DFT results

With r2SCAN+rVV10, we obtain for a surface Pd atom (bonded to 9 Pd, and to N of the adsorbate; 0.2 Å above the adsorbate-free surface's top heavy atom) beside intact adsorbed SiMe3(NMe2) on bare Pd(111) (coverage 0.95 per nm²) a minimum Pd–Pd bond length of 2.77 Å, a maximum Pd–Pd bond length of 2.89 Å and a Pd–N bond length to the adsorbate of 2.28 Å. With harmonic transition-state theory on RPBE//rev-vdW-DF2, we obtain for the decomposition of the OH adsorbate to H and O adatoms on aluminum-terminated NiAl(100) a log10 of the rate constant of the forward reaction in s⁻¹ at 200 °C of 6.0, a log10 of the rate constant of the forward reaction in s⁻¹ at 300 °C of 7.2, a log10 of the rate constant of the forward reaction in s⁻¹ at 400 °C of 8.1 and a log10 of the backward rate constant in site⁻¹ s⁻¹ at 300 °C and unit coverages of 2.8. With DFT-PBEsol, we obtain for a 4-atom Sb cluster on Si(100)-(2×1), with one H on each dimer atom (lowest form found, unreacted with the surface) (remark: the same calculation in r2SCAN+rVV10 missed its lab check; a much lower form may have been missed; the flat form isn't level) a per-atom atomization energy of the supported cluster, to free atoms and the bare surface of 2.66 eV. With DFT-HSE06, we obtain for a Si vacancy with added H near the interface of nitrided SiO2 on 4H-SiC(11-20) (2.2 Å into the 4H-SiC from interface 1) (remark: one site in one model; the defect moves or rebonds away from this site; includes a wider rearrangement of the stack; a broken-symmetry spin state; not checked against measurements) an Eb(H) at constant q = 0 (vs. free H atom, Eb > 0 means bound) of 3.41 eV. With DFT-PBEsol, we obtain for the band of the antisymmetric C-H stretch of CH2 bonded to C and Ru (2 modes per cell) at the reacting site after the step Ru(dmbd)(CO)3 → Ru(dmbd)(CO)2* + CO (dmbd = 2,3-dimethylbutadiene) on β-Si3N4(0001) with 6.0 NH2 and 6.0 NH per nm² (1.5 nm² cell) (remark: such values missed their lab check in r2SCAN+rVV10; the product may have lower forms) an intensity-weighted centroid of the harmonic frequencies of 3099 cm^-1. With r2SCAN+rVV10, we obtain for the reaction Si-N + H2 → Si-H + H-N of one molecule with one Si-N bond in amorphous Si4O5N2 (at one 1.8 Å bond picked for a low transition state, with the attacked Si bonded to 3 N and 1 O, and the leaving N to 3 Si at angles of 88° and 129° to the bond) (remark: a learned potential made the glass) a zero-point energy correction to the pre-reaction complex energy (relative to the free gas and the empty glass) of 0.05 eV, a zero-point energy (ZPE) contribution to the transition state energy, referenced to the isolated molecule and the empty glass of 0.15 eV and a zero-point energy correction to the reaction energy (relative to the free gas and the empty glass) of 0.30 eV. Calculations on interstitial H at the metastable form of the coincidence interface of C54 TiSi2(001) with N-terminated wurtzite AlN(000-1) (one solute atom per 0.79 nm², matched at 4:9 surface cells, rotated by 0.1°, AlN strained by 2.5% and 1.9%, with a the shortest axis and c the longest) with RPBE (remark: the same calculation in r2SCAN missed its lab check; an idealized interface, with no sites tried inside the AlN; the clean interface may be only metastable; the conductor would break within itself first; the fracture surfaces are metastable) yield a Δ(2γ_int) per solute atom in the Rice-Wang model, solute on the TiSi2 fracture surface (negative = embrittling) of -0.33 eV. Calculations on P_In near the Al2O3/In-terminated InP(001) interface (8.6 Å into the InP from interface 2, the lower cation-terminated (001) face of InP against Al2O3, at a site bonded to 4 P) with DFT-HSE06 (remark: one site in one model; this method missed its lab check) yield an isotropic P-31 HFC of the atom with the most spin, q = -1 of 1463.6 MHz. With DFT-HSE06, we obtain for O vacancy with added H near the amorphous Al2O3/amorphous SiO2 interface (2.1 Å into the amorphous Al2O3 from interface 1) (remark: one site in one model; an unsure charge correction; a lower structure may be missing; not checked against measurements) an energy gain on capture of a free H atom (positive if bound), Fermi level at the centre of the a-Al2O3 gap of 2.11 eV. With DFT-PBEsol, we obtain for the N_Ge–Vac_Ge pair in diamond-cubic Ge [Fd-3m] (at the measured lattice, charge -3, C3v symmetry) a N–Ge separation averaged over 3 neighbours of the defect's nitrogen atom (64-site supercell, single-k-point sampling) of 1.959 Å. With ωB97M-V//ωB97X-D3(BJ), we obtain for the gas-phase dissociative ionization e⁻ + TeMe(NHtBu) → TeMe + NHtBu⁺ (rearranged) + 2 e⁻ (remark: not checked against measurements) a thermochemical threshold at 0 K of 6.90 eV. With HSE06-D3(BJ)//r2SCAN+rVV10, we obtain for the reaction Si-O-H* + Ti(OMe)4 → Si-O-Ti(OMe)3* + MeOH (next cycle's ligand exchange; following O-H* + SiCl4 → O-SiCl3* + HCl and then O-SiCl3* + H2O → O-SiCl2(OH)* + HCl and then O-SiCl2(OH)* + H2O → O-SiCl(OH)2* + HCl and then O-SiCl(OH)2* + H2O → O-Si(OH)3* + HCl; the grafted Si is bonded to one O of the surface) on α-cristobalite SiO2(101) with 4.9 single silanols per nm² (1.63 nm² cell) (remark: not checked against measurements) an E(pre-reaction complex) − E(surface) − E(gas-phase reactant) of -1.24 eV, an E(separated products) − E(separated reactants) of -0.63 eV, an energy of the separated products relative to the separated reactants for the best site identified of -0.77 eV, an energy change on going from infinitely separated reactants to surface-bound products, before any desorb of -1.28 eV and an energy change on desorption of the product molecule (adsorbed → gas) of 0.65 eV.